Computed values

| compound | space group | method | Drude plasma energy (mean over directions) [eV] | Drude plasma energy (in the basal plane) [eV] | Drude plasma energy (along c) [eV] | resistivity times mean free path, ρλ (mean over directions) [10⁻¹⁶ Ω m²] | resistivity times mean free path, ρλ (in the basal plane) [10⁻¹⁶ Ω m²] | resistivity times mean free path, ρλ (along c) [10⁻¹⁶ Ω m²] |
|---|---|---|---|---|---|---|---|---|
| PtAu | P4/mmm | DFT (PBEsol) | 6.852 | 7.051 | 6.435 | 7.597 | 6.987 | 9.206 |